compound, system, method, "shortest O-Mo distance (adsorbate O, surface Mo) [Å]", intramolecular O–C bond length of the adsorbed species [Å], intramolecular C–H bond length of the adsorbed species [Å]
HCOO on Mo(110) with 7.1 preadsorbed CO per nm², cell cross-section 1.12 nm^2, rev-vdW-DF2, 2.08, 1.27, 1.10